Computed values

rev-vdW-DF2//r2SCAN+rVV10 run on butane adsorbed on hydroxylated α-Al2O3(0001), with 15.3 bridging OH per nm², coverage 0.73 per nm², intact (remark: not checked against measurements) finished: adsorption energy, defined as E(adsorbate/surface) − E(surface) − E(free adsorbate) = -0.36 eV